Calculated properties

orthorhombic CuPd<sub>3</sub>O<sub>4</sub> (Pnnm), temperature: 300 by Boltzmann equation in PET-MAD, on a structure that the potential relaxed and DFT didn't => average phonon thermal conductivity at 300 K from Boltzmann transport with an ML potential 35.31 W/(m K), lattice thermal conductivity along the most conductive direction at 300 K from the Boltzmann transport equation with a machine-learned potential 38.92 W/(m K), κ<sub>L</sub> along the lowest-κ direction at 300 K (MLIP, BTE) 32.58 W/(m K), ratio of maximum to minimum directional lattice thermal conductivity at 300 K from the Boltzmann transport equation with a machine learning interatomic potential 1.19, κ<sub>L</sub>,avg (300 K, isotopically pure, BTE, MLIP) 37.53 W/(m K), mean relative phonon linewidth at 300 K (BTE, machine-learning potential) 0.65 %
monoclinic CaPtO<sub>2</sub> (C2/m), temperature: 300 by Boltzmann equation in PET-MAD, on a structure that the potential relaxed and DFT didn't => average phonon thermal conductivity at 300 K from Boltzmann transport with an ML potential 21.04 W/(m K), lattice thermal conductivity along the most conductive direction at 300 K from the Boltzmann transport equation with a machine-learned potential 40.43 W/(m K), κ<sub>L</sub> along the lowest-κ direction at 300 K (MLIP, BTE) 8.11 W/(m K), ratio of maximum to minimum directional lattice thermal conductivity at 300 K from the Boltzmann transport equation with a machine learning interatomic potential 4.98, κ<sub>L</sub>,avg (300 K, isotopically pure, BTE, MLIP) 21.23 W/(m K), mean relative phonon linewidth at 300 K (BTE, machine-learning potential) 1.54 %
Ga2SiO5 (P21/m), temperature: 300 by Boltzmann equation in PET-MAD, on a structure that the potential relaxed and DFT didn't => average phonon thermal conductivity at 300 K from Boltzmann transport with an ML potential 11.68 W/(m K), lattice thermal conductivity along the most conductive direction at 300 K from the Boltzmann transport equation with a machine-learned potential 16.67 W/(m K), κ<sub>L</sub> along the lowest-κ direction at 300 K (MLIP, BTE) 8.55 W/(m K), ratio of maximum to minimum directional lattice thermal conductivity at 300 K from the Boltzmann transport equation with a machine learning interatomic potential 1.95, κ<sub>L</sub>,avg (300 K, isotopically pure, BTE, MLIP) 11.75 W/(m K), mean relative phonon linewidth at 300 K (BTE, machine-learning potential) 1.52 %
LaNb3O6 (P-62m), temperature: 300 by Boltzmann equation in PET-MAD, on a structure that the potential relaxed and DFT didn't => average phonon thermal conductivity at 300 K from Boltzmann transport with an ML potential 25.14 W/(m K), lattice thermal conductivity along the most conductive direction at 300 K from the Boltzmann transport equation with a machine-learned potential 31.74 W/(m K), κ<sub>L</sub> along the lowest-κ direction at 300 K (MLIP, BTE) 11.93 W/(m K), ratio of maximum to minimum directional lattice thermal conductivity at 300 K from the Boltzmann transport equation with a machine learning interatomic potential 2.66, κ<sub>L</sub>,avg (300 K, isotopically pure, BTE, MLIP) 25.17 W/(m K), mean relative phonon linewidth at 300 K (BTE, machine-learning potential) 0.49 %
KTiO2 (R-3m), temperature: 300 by Boltzmann equation in PET-MAD, on a structure that the potential relaxed and DFT didn't => average phonon thermal conductivity at 300 K from Boltzmann transport with an ML potential 7.01 W/(m K), lattice thermal conductivity along the most conductive direction at 300 K from the Boltzmann transport equation with a machine-learned potential 7.08 W/(m K), κ<sub>L</sub> along the lowest-κ direction at 300 K (MLIP, BTE) 6.87 W/(m K), ratio of maximum to minimum directional lattice thermal conductivity at 300 K from the Boltzmann transport equation with a machine learning interatomic potential 1.03, κ<sub>L</sub>,avg (300 K, isotopically pure, BTE, MLIP) 7.06 W/(m K), mean relative phonon linewidth at 300 K (BTE, machine-learning potential) 4.75 %
HgBe4Te5 (I-4m2), temperature: 300 by Boltzmann equation in PET-MAD, on a structure that the potential relaxed and DFT didn't => average phonon thermal conductivity at 300 K from Boltzmann transport with an ML potential 5.97 W/(m K), lattice thermal conductivity along the most conductive direction at 300 K from the Boltzmann transport equation with a machine-learned potential 7.71 W/(m K), κ<sub>L</sub> along the lowest-κ direction at 300 K (MLIP, BTE) 2.50 W/(m K), ratio of maximum to minimum directional lattice thermal conductivity at 300 K from the Boltzmann transport equation with a machine learning interatomic potential 3.08, κ<sub>L</sub>,avg (300 K, isotopically pure, BTE, MLIP) 6.38 W/(m K), mean relative phonon linewidth at 300 K (BTE, machine-learning potential) 1.09 %
garnet-type Li<sub>3</sub>Lu<sub>3</sub>Mo<sub>2</sub>O<sub>12</sub>, temperature: 300 by Boltzmann equation in PET-MAD, on a structure that the potential relaxed and DFT didn't => average phonon thermal conductivity at 300 K from Boltzmann transport with an ML potential 2.04 W/(m K), lattice thermal conductivity along the most conductive direction at 300 K from the Boltzmann transport equation with a machine-learned potential 2.04 W/(m K), κ<sub>L</sub> along the lowest-κ direction at 300 K (MLIP, BTE) 2.04 W/(m K), ratio of maximum to minimum directional lattice thermal conductivity at 300 K from the Boltzmann transport equation with a machine learning interatomic potential 1.00, κ<sub>L</sub>,avg (300 K, isotopically pure, BTE, MLIP) 2.04 W/(m K), mean relative phonon linewidth at 300 K (BTE, machine-learning potential) 6.39 %
CaGa2O4 (Pnma), temperature: 300 by Boltzmann equation in PET-MAD, on a structure that the potential relaxed and DFT didn't => average phonon thermal conductivity at 300 K from Boltzmann transport with an ML potential 7.55 W/(m K), lattice thermal conductivity along the most conductive direction at 300 K from the Boltzmann transport equation with a machine-learned potential 10.83 W/(m K), κ<sub>L</sub> along the lowest-κ direction at 300 K (MLIP, BTE) 5.24 W/(m K), ratio of maximum to minimum directional lattice thermal conductivity at 300 K from the Boltzmann transport equation with a machine learning interatomic potential 2.07, κ<sub>L</sub>,avg (300 K, isotopically pure, BTE, MLIP) 7.60 W/(m K), mean relative phonon linewidth at 300 K (BTE, machine-learning potential) 2.20 %
rhombohedral KZnGa<sub>3</sub>P<sub>4</sub> (R3m), temperature: 300 by Boltzmann equation in PET-MAD, on a structure that the potential relaxed and DFT didn't => average phonon thermal conductivity at 300 K from Boltzmann transport with an ML potential 8.02 W/(m K), lattice thermal conductivity along the most conductive direction at 300 K from the Boltzmann transport equation with a machine-learned potential 11.18 W/(m K), κ<sub>L</sub> along the lowest-κ direction at 300 K (MLIP, BTE) 1.71 W/(m K), ratio of maximum to minimum directional lattice thermal conductivity at 300 K from the Boltzmann transport equation with a machine learning interatomic potential 6.56, κ<sub>L</sub>,avg (300 K, isotopically pure, BTE, MLIP) 8.30 W/(m K), mean relative phonon linewidth at 300 K (BTE, machine-learning potential) 1.10 %
cubic Na<sub>3</sub>Li<sub>3</sub>Al<sub>2</sub>F<sub>12</sub> (Ia-3d), temperature: 300 by Boltzmann equation in PET-MAD, on a structure that the potential relaxed and DFT didn't => average phonon thermal conductivity at 300 K from Boltzmann transport with an ML potential 2.27 W/(m K), lattice thermal conductivity along the most conductive direction at 300 K from the Boltzmann transport equation with a machine-learned potential 2.27 W/(m K), κ<sub>L</sub> along the lowest-κ direction at 300 K (MLIP, BTE) 2.27 W/(m K), ratio of maximum to minimum directional lattice thermal conductivity at 300 K from the Boltzmann transport equation with a machine learning interatomic potential 1.00, κ<sub>L</sub>,avg (300 K, isotopically pure, BTE, MLIP) 2.28 W/(m K), mean relative phonon linewidth at 300 K (BTE, machine-learning potential) 3.96 %
triclinic Cu<sub>7</sub>AgP<sub>16</sub> (P1), temperature: 300 by Boltzmann equation in PET-MAD, on a structure that the potential relaxed and DFT didn't => average phonon thermal conductivity at 300 K from Boltzmann transport with an ML potential 0.58 W/(m K), lattice thermal conductivity along the most conductive direction at 300 K from the Boltzmann transport equation with a machine-learned potential 0.76 W/(m K), κ<sub>L</sub> along the lowest-κ direction at 300 K (MLIP, BTE) 0.44 W/(m K), ratio of maximum to minimum directional lattice thermal conductivity at 300 K from the Boltzmann transport equation with a machine learning interatomic potential 1.72, κ<sub>L</sub>,avg (300 K, isotopically pure, BTE, MLIP) 0.59 W/(m K), mean relative phonon linewidth at 300 K (BTE, machine-learning potential) 6.10 %
tetragonal Cu<sub>4</sub>GeO<sub>4</sub> (I4<sub>1</sub>/a), temperature: 300 by Boltzmann equation in PET-MAD, on a structure that the potential relaxed and DFT didn't => average phonon thermal conductivity at 300 K from Boltzmann transport with an ML potential 2.79 W/(m K), lattice thermal conductivity along the most conductive direction at 300 K from the Boltzmann transport equation with a machine-learned potential 3.47 W/(m K), κ<sub>L</sub> along the lowest-κ direction at 300 K (MLIP, BTE) 1.43 W/(m K), ratio of maximum to minimum directional lattice thermal conductivity at 300 K from the Boltzmann transport equation with a machine learning interatomic potential 2.43, κ<sub>L</sub>,avg (300 K, isotopically pure, BTE, MLIP) 2.81 W/(m K), mean relative phonon linewidth at 300 K (BTE, machine-learning potential) 2.74 %
Sc2Al4WO12 (R-3), temperature: 300 by Boltzmann equation in PET-MAD, on a structure that the potential relaxed and DFT didn't => average phonon thermal conductivity at 300 K from Boltzmann transport with an ML potential 10.15 W/(m K), lattice thermal conductivity along the most conductive direction at 300 K from the Boltzmann transport equation with a machine-learned potential 10.31 W/(m K), κ<sub>L</sub> along the lowest-κ direction at 300 K (MLIP, BTE) 9.83 W/(m K), ratio of maximum to minimum directional lattice thermal conductivity at 300 K from the Boltzmann transport equation with a machine learning interatomic potential 1.05, κ<sub>L</sub>,avg (300 K, isotopically pure, BTE, MLIP) 10.18 W/(m K), mean relative phonon linewidth at 300 K (BTE, machine-learning potential) 1.28 %
trigonal CaAlON (P3m1), temperature: 300 by Boltzmann equation in PET-MAD, on a structure that the potential relaxed and DFT didn't => average phonon thermal conductivity at 300 K from Boltzmann transport with an ML potential 30.71 W/(m K), lattice thermal conductivity along the most conductive direction at 300 K from the Boltzmann transport equation with a machine-learned potential 31.66 W/(m K), κ<sub>L</sub> along the lowest-κ direction at 300 K (MLIP, BTE) 28.79 W/(m K), ratio of maximum to minimum directional lattice thermal conductivity at 300 K from the Boltzmann transport equation with a machine learning interatomic potential 1.10, κ<sub>L</sub>,avg (300 K, isotopically pure, BTE, MLIP) 31.20 W/(m K), mean relative phonon linewidth at 300 K (BTE, machine-learning potential) 0.90 %
K3CuO4 (P2/c), temperature: 300 by Boltzmann equation in PET-MAD, on a structure that the potential relaxed and DFT didn't => average phonon thermal conductivity at 300 K from Boltzmann transport with an ML potential 1.38 W/(m K), lattice thermal conductivity along the most conductive direction at 300 K from the Boltzmann transport equation with a machine-learned potential 1.71 W/(m K), κ<sub>L</sub> along the lowest-κ direction at 300 K (MLIP, BTE) 1.20 W/(m K), ratio of maximum to minimum directional lattice thermal conductivity at 300 K from the Boltzmann transport equation with a machine learning interatomic potential 1.42, κ<sub>L</sub>,avg (300 K, isotopically pure, BTE, MLIP) 1.38 W/(m K), mean relative phonon linewidth at 300 K (BTE, machine-learning potential) 6.33 %
cubic K<sub>4</sub>In<sub>4</sub>Ge<sub>12</sub>Si<sub>7</sub> (P-43n), temperature: 300 by Boltzmann equation in PET-MAD, on a structure that the potential relaxed and DFT didn't => average phonon thermal conductivity at 300 K from Boltzmann transport with an ML potential 1.65 W/(m K), lattice thermal conductivity along the most conductive direction at 300 K from the Boltzmann transport equation with a machine-learned potential 1.65 W/(m K), κ<sub>L</sub> along the lowest-κ direction at 300 K (MLIP, BTE) 1.65 W/(m K), ratio of maximum to minimum directional lattice thermal conductivity at 300 K from the Boltzmann transport equation with a machine learning interatomic potential 1.00, κ<sub>L</sub>,avg (300 K, isotopically pure, BTE, MLIP) 1.67 W/(m K), mean relative phonon linewidth at 300 K (BTE, machine-learning potential) 3.56 %
Cu2HgSiSe4 (I-42m), temperature: 300 by Boltzmann equation in PET-MAD, on a structure that the potential relaxed and DFT didn't => average phonon thermal conductivity at 300 K from Boltzmann transport with an ML potential 1.40 W/(m K), lattice thermal conductivity along the most conductive direction at 300 K from the Boltzmann transport equation with a machine-learned potential 1.48 W/(m K), κ<sub>L</sub> along the lowest-κ direction at 300 K (MLIP, BTE) 1.24 W/(m K), ratio of maximum to minimum directional lattice thermal conductivity at 300 K from the Boltzmann transport equation with a machine learning interatomic potential 1.19, κ<sub>L</sub>,avg (300 K, isotopically pure, BTE, MLIP) 1.41 W/(m K), mean relative phonon linewidth at 300 K (BTE, machine-learning potential) 4.10 %
tetragonal ZnBeTe<sub>2</sub> (P-4m2), temperature: 300 by Boltzmann equation in PET-MAD, on a structure that the potential relaxed and DFT didn't => average phonon thermal conductivity at 300 K from Boltzmann transport with an ML potential 22.75 W/(m K), lattice thermal conductivity along the most conductive direction at 300 K from the Boltzmann transport equation with a machine-learned potential 23.66 W/(m K), κ<sub>L</sub> along the lowest-κ direction at 300 K (MLIP, BTE) 20.92 W/(m K), ratio of maximum to minimum directional lattice thermal conductivity at 300 K from the Boltzmann transport equation with a machine learning interatomic potential 1.13, κ<sub>L</sub>,avg (300 K, isotopically pure, BTE, MLIP) 24.70 W/(m K), mean relative phonon linewidth at 300 K (BTE, machine-learning potential) 0.56 %
rhombohedral SiB<sub>4</sub>CP<sub>4</sub> (R3m), temperature: 300 by Boltzmann equation in PET-MAD, on a structure that the potential relaxed and DFT didn't => average phonon thermal conductivity at 300 K from Boltzmann transport with an ML potential 349.24 W/(m K), lattice thermal conductivity along the most conductive direction at 300 K from the Boltzmann transport equation with a machine-learned potential 371.32 W/(m K), κ<sub>L</sub> along the lowest-κ direction at 300 K (MLIP, BTE) 305.08 W/(m K), ratio of maximum to minimum directional lattice thermal conductivity at 300 K from the Boltzmann transport equation with a machine learning interatomic potential 1.22, κ<sub>L</sub>,avg (300 K, isotopically pure, BTE, MLIP) 377.04 W/(m K), mean relative phonon linewidth at 300 K (BTE, machine-learning potential) 0.18 %
cubic K<sub>3</sub>Sc<sub>2</sub>As<sub>3</sub>O<sub>12</sub> (Ia-3d), temperature: 300 by Boltzmann equation in PET-MAD, on a structure that the potential relaxed and DFT didn't => average phonon thermal conductivity at 300 K from Boltzmann transport with an ML potential 4.60 W/(m K), lattice thermal conductivity along the most conductive direction at 300 K from the Boltzmann transport equation with a machine-learned potential 4.60 W/(m K), κ<sub>L</sub> along the lowest-κ direction at 300 K (MLIP, BTE) 4.60 W/(m K), ratio of maximum to minimum directional lattice thermal conductivity at 300 K from the Boltzmann transport equation with a machine learning interatomic potential 1.00, κ<sub>L</sub>,avg (300 K, isotopically pure, BTE, MLIP) 4.61 W/(m K), mean relative phonon linewidth at 300 K (BTE, machine-learning potential) 1.43 %
monoclinic SrGeO<sub>3</sub> (C2/c), temperature: 300 by Boltzmann equation in PET-MAD, on a structure that the potential relaxed and DFT didn't => average phonon thermal conductivity at 300 K from Boltzmann transport with an ML potential 2.00 W/(m K), lattice thermal conductivity along the most conductive direction at 300 K from the Boltzmann transport equation with a machine-learned potential 2.38 W/(m K), κ<sub>L</sub> along the lowest-κ direction at 300 K (MLIP, BTE) 1.78 W/(m K), ratio of maximum to minimum directional lattice thermal conductivity at 300 K from the Boltzmann transport equation with a machine learning interatomic potential 1.34, κ<sub>L</sub>,avg (300 K, isotopically pure, BTE, MLIP) 2.00 W/(m K), mean relative phonon linewidth at 300 K (BTE, machine-learning potential) 3.72 %
rhombohedral K<sub>4</sub>Zn<sub>9</sub>Sb<sub>14</sub> (R3m), temperature: 300 by Boltzmann equation in PET-MAD, on a structure that the potential relaxed and DFT didn't => average phonon thermal conductivity at 300 K from Boltzmann transport with an ML potential 1.16 W/(m K), lattice thermal conductivity along the most conductive direction at 300 K from the Boltzmann transport equation with a machine-learned potential 1.31 W/(m K), κ<sub>L</sub> along the lowest-κ direction at 300 K (MLIP, BTE) 1.09 W/(m K), ratio of maximum to minimum directional lattice thermal conductivity at 300 K from the Boltzmann transport equation with a machine learning interatomic potential 1.19, κ<sub>L</sub>,avg (300 K, isotopically pure, BTE, MLIP) 1.17 W/(m K), mean relative phonon linewidth at 300 K (BTE, machine-learning potential) 2.40 %
tetragonal Bi<sub>2</sub>CuO<sub>4</sub> (P4/ncc), temperature: 300 by Boltzmann equation in PET-OMat, on a structure that the potential relaxed and DFT didn't => average phonon thermal conductivity at 300 K from Boltzmann transport with an ML potential 3.35 W/(m K), lattice thermal conductivity along the most conductive direction at 300 K from the Boltzmann transport equation with a machine-learned potential 3.72 W/(m K), κ<sub>L</sub> along the lowest-κ direction at 300 K (MLIP, BTE) 3.17 W/(m K), ratio of maximum to minimum directional lattice thermal conductivity at 300 K from the Boltzmann transport equation with a machine learning interatomic potential 1.17, κ<sub>L</sub>,avg (300 K, isotopically pure, BTE, MLIP) 3.36 W/(m K), mean relative phonon linewidth at 300 K (BTE, machine-learning potential) 3.30 %
LiTaSe2 (P63/mmc), temperature: 300 by Boltzmann equation in PET-MAD, on a structure that the potential relaxed and DFT didn't => average phonon thermal conductivity at 300 K from Boltzmann transport with an ML potential 3.57 W/(m K), lattice thermal conductivity along the most conductive direction at 300 K from the Boltzmann transport equation with a machine-learned potential 4.67 W/(m K), κ<sub>L</sub> along the lowest-κ direction at 300 K (MLIP, BTE) 1.36 W/(m K), ratio of maximum to minimum directional lattice thermal conductivity at 300 K from the Boltzmann transport equation with a machine learning interatomic potential 3.45, κ<sub>L</sub>,avg (300 K, isotopically pure, BTE, MLIP) 3.61 W/(m K), mean relative phonon linewidth at 300 K (BTE, machine-learning potential) 4.38 %